We ran r2SCAN+rVV10 on a surface O atom (bonded to 2 Zr; accepting an H bond from N; 0.8 Å below the adsorbate-free surface's top heavy atom) beside reacted Hf(NMe2)4 (turned into C8H26HfN4 (with H2 from the slab, on O)) on hydroxylated m-ZrO2(001) slab with 7.5 bridge-bonded OH per nm² of surface (at a coverage of 0.93/nm²) (remark: other products may be lower) and found that its O-Zr bond length (min) is 1.98 Å, its longest O–Zr bond is 2.03 Å and its length of the hydrogen bond accepted from nitrogen, measured between H and the acceptor is 1.77 Å.
We ran r2SCAN-D4//ωB97X-D3(BJ) on gaseous Co(acac)(C4H6) (name: (acetylacetonato)(butadiene)cobalt) (remark: not checked against measurements; a ground state's spin is unsure) and found that its adiabatic ionization potential is 6.80 eV, its adiabatic electron affinity (EA_a) is 0.22 eV and its vertical photodetachment energy of the anion is 1.40 eV.
When Pd on the Al site in wurtzite aluminum nitride (space group P63mc) (charge -1, spin 1, about Cs symmetry, nucleus: Pd with 4 N at 2.13 to 2.16 Å, part of the defect and with the most spin) is calculated with r2SCAN on HSE06 geometries, the local spin population from Voronoi analysis is 1.098 electrons.
We ran rev-vdW-DF2 on CO2 adsorbed on the O-precovered (12.1 nm⁻²), Si-terminated (112) surface of tetragonal MoSi2 (surface cell area 1.24 nm²) (remark: this method missed its lab check on clean surfaces; the surface itself rearranges; the layer rearranges into a higher form than its reference, and a lower one may exist; the layer has a lower arrangement that the search missed; may include a further rebuilding of the surface) and found that its adsorption energy, with more negative values meaning stronger binding is -0.39 eV and its shift in adsorption energy vs. the clean surface (positive if weaker) is 0.46 eV.
We ran harmonic transition-state theory on rev-vdW-DF2 on the reaction Ni(tmeda)Cl2* → NiCl2* + tmeda* on Al/Ni-terminated NiAl(110) precovered with 6.1 Cl per nm² (1.64 nm² cell, tmeda: tetramethylethylenediamine) (remark: this method missed its lab check on clean surfaces' barriers; the barrier may be too high, as the path starts above the reactants' lowest state; the search may have missed a lower arrangement of the layer; the path may rise further; only an estimate, as no saddle converged; may be too fast, as any rise to the separated fragments isn't counted) and found that its log10(k_f/s⁻¹) at 200 °C is 4.9, its log10(k_f/s⁻¹) at 300 °C is 6.2 and its log10(k_f/s⁻¹) at 400 °C is 7.2.
When Ag on Ti's site in cubic SrTiO3 (space group Pm-3m) is calculated with HSE06, the zero-phonon line for electron capture in charge state -1 is 1.88 eV, the Franck-Condon shift d_FC for capture of an electron by a center of charge -1 is 1.08 eV, the mean phonon energy ħω for electron capture at q = -1 is 86 meV, the lower bound to the Huang-Rhys S factor for electron capture at a centre in charge state -1 is 12.5, the classical nonradiative multiphonon (NMP) barrier for electron capture in charge state -1 is 0.15 eV and the emission peak energy for radiative electron capture in charge state -1 is 0.80 eV.
We ran RPBE + harmonic transition-state theory on rescaled r2SCAN geometries and vibrations on C migration by the interstitial mechanism in TiN (space group Fm-3m) (at rest C takes a site of N and pushes that atom out, under 1 bar each of CH4 and H2, as if the solution stayed dilute and no compound formed) (remark: not checked against measurements; a lower path may have been missed) and found that its log10 permeability in atoms/(m·s) at 100 °C is -81.2, its log10 permeability in atoms/(m·s) at 400 °C is -32.6 and its log10 permeability in atoms/(m·s) at 800 °C is -9.8.
When the reaction SiH3CH3* → SiH2CH3* + H* on Si-terminated IrSi(011) (axes b < a < c) precovered with 4.4 PF3 per nm² (surface cell area 1.57 nm²) is calculated with rev-vdW-DF2 (remark: this method missed its lab check on clean surfaces' barriers), the activation energy from the adsorbed reactant is 0.18 eV and the E_a,rev (from separately adsorbed products) is 0.82 eV.
When Zr on the Si site complexed with Al on the Si site in α-quartz silicon dioxide (space group P3221) (spin state with total moment 2 μB for defect charge +1 and 1 μB for defect charge 0, metastable form of the defect at charge 0) is calculated with r2SCAN (remark: it has rearranged away from the named sites; the same atoms are lower as another defect; one charge would lose its carrier to a band; such values missed their lab check), the reorganization energy in charge state 0, from the optimized geometry of charge state +1 is 2.76 eV.
When the bound vacancy–helium pair in palladium (space group Fm-3m) is calculated with r2SCAN+rVV10 on rescaled r2SCAN geometries (remark: not checked against measurements; run without spin, though r2SCAN would give the crystal moments), the log₁₀ c_v for 50% He trapping at 100 °C (c_v in vacancies per host atom) is -36.2, the log₁₀ c_v for 50% He trapping at 400 °C (c_v in vacancies per host atom) is -19.6 and the log₁₀ c_v for 50% He trapping at 800 °C (c_v in vacancies per host atom) is -11.9.
We ran harmonic transition-state theory on RPBE//rev-vdW-DF2 on the reaction Cu(Cp)* → Cu* + (Cp)* on Al/Cu-terminated θ-CuAl2(101) (remark: the saddle has no imaginary mode on a rigid slab; the surface itself rearranges) and found that its log10(k_f/s⁻¹) at 200 °C is 12.4, its log10(k_f/s⁻¹) at 300 °C is 12.5, its log10(k_f/s⁻¹) at 400 °C is 12.6 and its log10 k_b (s⁻¹ per site, unit coverages) at 300 °C is 12.4.
When interstitial O near the interface of amorphous SiO2 on amorphous InGaZnO4 (model 2) (6.3 Å into the amorphous InGaZnO4 from interface 2, bonded to 1 Ga + 1 In + 1 Zn at charge +2, bonded to 1 Ga + 1 In + 1 Zn at charge -2) is calculated with HISS (remark: one site in one model; a metastable level in HSE06; the glass itself may hold the carrier; the defect moves or rebonds away from this site; its depth differs with its charge; the same calculation in HSE06 missed its lab check), the thermodynamic charge-state transition energy (0/-1) measured from the valence band top of amorphous InGaZnO4 is 2.75 eV.
We ran HSE06 on vanadium on the Si site in disilicon dinitride oxide (space group Cmc21) (charge 0, spin 1/2, about C1 symmetry, nucleus: V with 1 O at 1.75 Å and 3 N at 1.84 to 1.85 Å, part of the defect and with the most spin) and found that its local spin population from Voronoi analysis is 0.960 electrons, its s-orbital spin population in the atom's PAW sphere is 0.007 electrons, its spin-up minus spin-down p occupation in the atom's PAW sphere is 0.007 electrons and its d contribution to the site's PAW-sphere spin magnetisation is 0.946 electrons.
When gaseous RuFCl2 (name: dichlorofluororuthenium) is calculated with binary-encounter-Bethe (BEB) theory on G0W0 levels//ωB97X-D3(BJ) (remark: not checked against measurements), the 100 eV total electron ionisation (EI) cross-section is 12.7 Å², the 200 eV total electron ionisation (EI) cross-section is 10.4 Å², the 500 eV total electron ionisation (EI) cross-section is 6.29 Å² and the 1000 eV total electron ionisation (EI) cross-section is 3.86 Å².
We ran LAK on r2SCAN geometries on an O atom (bonded to 4 In; 3.92 Å from the defect) at an O vacancy holding one H (charge -1; as H on metal; the missing O was bonded to 3 In; nearest metals In at 1.8 Å, In at 2.1 Å, In at 2.4 Å, In at 3.4 Å and In at 3.6 Å) in a-In-Zn-O (cation ratio In:Zn = 5:1) (remark: such values missed their lab check; a learned potential made the glass; it may ionize in a larger cell; metals trap two of the electrons, and in HSE06 such forms are almost never as stable as charge +1) and found that its ¹⁷O quadrupolar coupling constant C_Q is 1.99 MHz.
When the reaction OH* + MeOH → OMe* + H2O (surface group's replacement) on hydroxyl-terminated hexagonal La2O3(0001) with a surface OH density of 10.0 nm⁻² (1.20 nm² surface cell) is calculated with RPBE//r2SCAN+rVV10 (remark: not checked against measurements), the adsorption energy before reaction (negative if bound) is -0.27 eV, the ΔE_rxn from the separated reactants to the separated products is 0.14 eV, the reaction energy from separated reactants to adsorbed products, before desorption is 0.17 eV and the product desorption energy is -0.04 eV.